First-principles data

We ran DFT-HSE06 on a complex of a C atom occupying a N lattice site and a Ge atom occupying an Al lattice site in wurtzite AlN (-1 charge state, S = 1/2, symmetry close to Cs) (remark: this charge is never the stable one) and found that its spin population summed over all Al atoms is 0.18 electrons, its spin population summed over all C atoms is 0.00 electrons, its spin population summed over all Ge atoms is 0.29 electrons and its spin population summed over all N atoms is 0.53 electrons. We ran rev-vdW-DF2//r²SCAN+rVV10 on Sn(NMe2)4 adsorbed on a free monolayer of WSe2 (not dissociated, surface concentration 0.66E14 cm-2) (remark: not checked against measurements) and found that its energy of adsorption, negative when adsorption is favorable is -0.65 eV. When a Ga atom (bonded to 4 O; 3.99 Å from the defect) at an O vacancy holding one H (charge -1; as H on metal; the missing O was bonded to 1 In and 3 Ga; nearest metals Ga at 1.7 Å, Ga at 1.9 Å, Ga at 2.2 Å, In at 2.5 Å and Ga at 3.4 Å) in amorphous In-Ga oxide (In:Ga = 1:2) is calculated with HSE06 on r²SCAN geometries (remark: such values missed their lab check; a learned potential made the glass; it may ionize in a larger cell; metals trap two of the electrons, and in HSE06 such forms are almost never as stable as charge +1), the quadrupole interaction constant C_Q of the ⁷¹Ga nucleus is -22.9 MHz. We ran rev-vdW-DF2 on the band of the Si-O stretch of OH bonded to Si (mixed with the motion of the slab's own bonds; the lower in wavenumber of 2 such; 2 modes per cell) at the reacting site after the step O-H* + Si(nPr)(OMe)3 → O-Si(nPr)(OMe)2* + MeOH on OH-terminated α-cristobalite SiO2(101) with 4.9 single Si-OH groups per nm² (1.6 nm² supercell) (remark: such values missed their lab check in r2SCAN+rVV10; the product may have lower forms) and found that its intensity-weighted harmonic frequency ΣI_iω_i/ΣI_i is 880 cm-1. We ran r²SCAN+rVV10 on rev-vdW-DF2 geometries on an ordered monolayer of the thiol C18H38S (R-SH → RS* + ½ H2, R = octadecyl) on bare WC(0001), ending in W (remark: not checked against measurements; a small difference, which magnifies errors) and found that its energy change per molecule added on taking the packing density from 3.90 to 4.55 per nm² (negative if energy is released) is -3.5 eV and its energy change per molecule added on taking the packing density from 4.55 to 5.47 per nm² (negative if energy is released) is -1.8 eV. When Si on B's site next to a vacancy of B in h-BN in P63/mmc (at the measured lattice, charge -3, spin 1/2, about C1 symmetry, nucleus: N with 2 B at 1.38 to 1.39 Å, 2.56 Å from the atom with the most spin) is calculated with DFT-HSE06, the ¹⁴N Fermi contact hyperfine constant is 7.59 MHz, the dipolar hyperfine coupling T of ¹⁴N (A∥ = A_iso + 2T) is 0.94 MHz, the CQ(¹⁴N) is -2.28 MHz, the asymmetry of the EFG tensor is 0.83, the spin density integrated over the atom's Voronoi cell is 0.021 electrons and the s-projected spin magnetization within the atom's PAW sphere is 0.003 electrons. We ran HSE06 on r²SCAN geometries on an O atom (neighbours Ga at 1.85 Å (which has 4 O), Zn at 2.07 Å (5 O), In at 2.09 Å (5 O); 2.43 Å from the defect) at an O vacancy (charge +2; the missing O was bonded to 1 In and 2 Ga; nearest metals Ga at 2.4 Å, In at 2.5 Å, Ga at 2.5 Å, Zn at 2.9 Å and Zn at 3.3 Å) in a-In–Ga–Zn–O with cation ratio In:Ga:Zn = 1:3:2 (remark: such values missed their lab check; a learned potential made the glass) and found that its ¹⁷O quadrupolar coupling constant C_Q is 4.48 MHz and its asymmetry ηQ of the quadrupole coupling tensor is 0.70. We ran rev-vdW-DF2 on WCl5 on the Ti-ended clean TiN(111) slab (not dissociated, surface concentration 1.08E14 cm-2) (remark: the same calculation in r2SCAN+rVV10 missed its lab check; at best metastable, as a reacted form is lower in r2SCAN+rVV10) and found that its energy of adsorption, negative when adsorption is favorable is -8.11 eV. We ran rev-vdW-DF2 on the transition state of phosphorus in-diffusion at the (111) surface of rhodium (P at 1.8 atoms/nm², between the most stable on-surface site and the most stable site in the 2.15–4.3 Å subsurface region) (remark: the saddle leads to a state with a displaced host atom) and found that its maximum relaxation distance of any host atom is 1.93 Å and its deformation energy E_def of the host lattice is 4.92 eV. When the reaction PH3(g) + Cl* → PH2* + HCl(g) (exchange with a surface group; the molecule's H atom bonds to the surface group's Cl atom, and the rest of the molecule stays on the surface) at a surface Ga atom on otherwise clean GaAs(001) c(4x4)α (H on a neighbouring As, middle dimer of its block, 1.28 nm² cell) is calculated with r²SCAN+rVV10, the d(H–Cl) at the TS (bond formed) is 1.47 Å, the transition-state interatomic distance of the P–H bond broken in the reaction is 1.83 Å, the transition-state interatomic distance of the Ga–Cl bond broken in the reaction is 2.56 Å and the lower bound on the imaginary frequency of the transition state is 412 cm-1. We ran r²SCAN+rVV10 on a free-standing (111) slab of polar orthorhombic (Pca21) Hf0.5Zr0.5O2 with 6 cation layers (polar axis c, Hf and Zr in alternate planes, with 1 × (OH⁻ added on the positive face and H⁺ added on the negative face), doped with 1 Si for Hf per 45 Å² cell, dopants in the outermost cation layer at the polarization's negative face) (remark: not checked against measurements; includes a lasting rearrangement of the host) and found that its solution energy with α-cristobalite consumed and monoclinic HfO2 released is 0.689 eV per Si. We ran LAK on r²SCAN geometries on an O atom (bonded to 1 Ga and 3 Zn at 1.86 to 2.09 Å) in a-In–Ga–Zn–O with cation ratio In:Ga:Zn = 2:1:3 (pristine, quenched model 4) (remark: such values missed their lab check; a learned potential made the glass) and found that its ¹⁷O quadrupolar coupling constant C_Q is -1.83 MHz. When Al on Sn's site next to N on O's site in rutile SnO2 in P42/mnm (charge -1, spin 1/2, about C2v symmetry, nucleus: O with 3 Sn at 2.04 to 2.09 Å, 2.74 Å from the atom with the most spin) is calculated with r²SCAN on HSE06 geometries, the ¹⁷O quadrupole coupling constant is 5.95 MHz and the spin density integrated over the atom's Voronoi cell is -0.001 electrons. When a lone chromium (Cr) atom on free-standing pristine monolayer 1H-MoS2, lattice stretched 4% in both in-plane directions (at its adsorption site) is calculated with r²SCAN+rVV10, the Cr Bader charge is 0.97 e, the shortest Cr-S distance is 2.38 Å and the shortest Cr-Mo distance is 2.85 Å. We ran LDA on r²SCAN+rVV10 geometries on a free-standing (111) slab of polar orthorhombic (Pca21) HfO2 with 6 cation layers (polar axis c, with 1 × (OH⁻ added on the positive face and H⁺ added on the negative face), doped with 1 La for Hf and 1 interstitial H per 45 Å² cell, dopants in the outermost cation layer at the polarization's negative face) (remark: not checked against measurements) and found that its E_sol vs. La2O3 (hexagonal, consumed), H2O (consumed) and HfO2 (monoclinic, released) is -2.024 eV per La. We ran HSE06 on r²SCAN geometries on GaAlAs2 in the P-4m2 structure with 12.5% Zn occupancy of the Al sublattice (1.4×10²¹ cm⁻³) (chemically ordered alloy, periodic neutral impurities, r2SCAN lattice of the undoped host, spin-orbit coupling neglected) (remark: not checked against measurements) and found that its Fermi level penetration into the valence band (rigid bands of the pure host, same hole density) is 0.292 eV and its density of states at EF with the host bands unperturbed and EF shifted to give the same hole concentration is 7.4e+21 per eV per cm³. We ran ωB97M(2) with measured sublimation enthalpies and rev-vdW-DF2's formation energy of the solid on the reaction Co(iPr-amd)2(g) + 2/3 Si3H8(g) → CoSi2(s) + 4 CH3CCH(g) + 2 CH3CN(g) + 26/3 H2(g) + N2(g) (iPr-amd: N,N'-diisopropylacetamidinate) (remark: the same calculation in ωB97M-V missed its lab check) and found that its ΔrH(298 K) is 9.00 eV. We ran ωB97M-V//ωB97X-D3(BJ) on the reactant complex of the gas-phase insertion TaI5 + GeH2 → Ta(GeH2I)I4 (singlet) (remark: not checked against measurements) and found that its H(298 K) − ΣH(free reactants, 298 K) is -129.8 kJ mol⁻¹. When monoclinic (P21/c) ZrO2 with Mg on 3.12% of the cation sites and Nb on 6.25% of the cation sites (stress-free, one quasi-random Zr29Nb2MgO64 cell) is calculated with r²SCAN+rVV10 (remark: not checked against measurements), the ΔE relative to the polar Pca2_1 phase is -32.7 meV per formula unit. We ran LAK on r²SCAN geometries on a Ga atom (bonded to 4 O at 1.81 to 1.90 Å) in am-Ga2O3 (pristine, quenched model 7) (remark: such values missed their lab check; a learned potential made the glass) and found that its quadrupole interaction constant C_Q of the ⁷¹Ga nucleus is 15.4 MHz. When a complex of a N atom occupying an O lattice site and a Si atom occupying a Hf lattice site in polar orthorhombic HfO2 in Pca21, #29 (defect charge +1, O site with CN = 3, C1 point symmetry) is calculated with PBEsol at r²SCAN's lattice, the mean separation of the defect's silicon atom from 3 neighbouring oxygen atoms is 1.693 Å and the N–O bond length at the defect is 1.523 Å. When the band of the bend of NH bonded to C and two W (mixed with the bend of CH bonded to two C and W; the higher in wavenumber of 2 such; 2 modes per cell) at the reacting site after the step aniline → NHPh* + H* (aniline dissociates at a bond to H) on clean W(110) surface (1.1 nm² supercell) is calculated with DFT-PBEsol (remark: such values missed their lab check in r2SCAN+rVV10; the product may have lower forms), the intensity-weighted harmonic frequency ΣI_iω_i/ΣI_i is 1163 cm-1. When gaseous ClO3 (name: chlorine trioxide) is calculated with G0W0@ωB97X-D3(BJ)//ωB97X-D3(BJ) (remark: not checked against measurements), the BE of occupied level 1 (levels counted from the highest, degeneracies grouped) is 12.1 eV, the BE of occupied level 2 (levels counted from the highest, degeneracies grouped) is 12.8 eV, the BE of occupied level 3 (levels counted from the highest, degeneracies grouped) is 13.7 eV, the BE of occupied level 4 (levels counted from the highest, degeneracies grouped) is 14.4 eV, the BE of occupied level 5 (levels counted from the highest, degeneracies grouped) is 15.1 eV and the BE of occupied level 6 (levels counted from the highest, degeneracies grouped) is 15.6 eV. We ran r²SCAN+rVV10 on initially bare ZrN(100), after replacing 1.2 N per nm² by O (0.84 nm² cell) (remark: from a provisional projection) and found that its mean ICOHP per O-Zr bond, added O with 5 Zr neighbors is -2.49 eV and its ICOBI_avg (O–Zr) for added O with 5 O–Zr bonds is 0.32.